Calculated properties

| crystal | symmetry | system | method | result |
|---|---|---|---|---|
| TaVAl6 | Cmmm | - | DFT-PBEsol | volume 15.0 Å³ per atom |
| In7P2As3Sb2 | R3m | +1.5% uniaxial strain along [0001] | PET-OMat-S (machine-learned potential) | energy relative to the unstrained cell 1.588 meV/atom; uniaxial stress, positive in tension 1.126 GPa |